Calculated properties

Formula, Case, Functional, Remark, Result
"a 3-atom Mn cluster on Si(111), with one H on each top Si atom", "lowest form found, including any reaction with the surface", r2SCAN+rVV10, "it reacts with the surface, and a lower structure may well be missing; its magnetic state differs between methods", "d_min(Mn-Mn) in the cluster 2.51 Å; shortest distance to a surface H atom 1.76 Å; ms of the cluster (Hirshfeld, net) 12.4 μ_B; cluster–support adhesion energy, E_adh (gas-phase cluster fixed in the adsorbed geometry as reference, positive for binding) 4.25 eV"
adsorbed manganese cluster of 2 atoms on single-layer MoTe2, lowest-energy 3D or upright configuration, r2SCAN+rVV10, an atom lies within the surface, "d_min(Mn-Mn) in the cluster 2.21 Å; shortest distance to a surface Te atom 2.42 Å; overall charge state of the cluster from Bader charge analysis 0.65 e; ms of the cluster (Hirshfeld, net) 0.0 μ_B; cluster–support adhesion energy, E_adh (gas-phase cluster fixed in the adsorbed geometry as reference, positive for binding) 2.31 eV"